Simulation summary

Within MACE-MPA-0 (machine-learned potential), the (100) surface plane of Z-phase TaCrN (t<sub>film</sub> = 12.0 Å) is found to have a γ<sub>surf</sub> of 2.54 J m-2.

Within WC, the (100) surface plane of K<sub>2</sub>MgGeS<sub>4</sub> in I-42m (t<sub>film</sub> = 7.6 Å) (remark: doubtful: it includes the strain energy of another functional's geometry) is found to have a γ<sub>surf</sub> of 0.33 J m-2.

The (001) surface of Ca8PtIn2 in C2/m (20.2 Å film) was studied in OFR2 (remark: doubtful: it includes the strain energy of another functional's geometry), where its γ<sub>surf</sub> equals 0.73 J m-2.

Within LDA, the (001) surface plane of calcium hexafluorotitanate in Fm-3m (t<sub>film</sub> = 8.2 Å) is found to have a γ<sub>surf</sub> of 0.37 J m-2.